Computed values

When the Ge$_{Si}$–V$_{N}$ complex in beta-Si$_3$N$_4$ (charge 0, spin 1/2, on the N site with 3 Si at a mean 1.73 Å, about Cs symmetry, nucleus: N with 3 Si at 1.72 to 1.73 Å, 1.72 Å from the atom with the most spin, mean of 2 alike) is calculated with HSE, the a$_{iso}$(¹⁴N) is 13.6 MHz, the nitrogen-14 anisotropic hyperfine parameter (A∥ − a)/2 is 2.25 MHz, the quadrupolar coupling constant C$_Q$ for nitrogen-14 is -2.29 MHz, the η$_Q$ is 0.14, the spin density integrated over the atom's Voronoi cell is 0.044 electrons and the s-orbital spin population in the atom's PAW sphere is 0.005 electrons.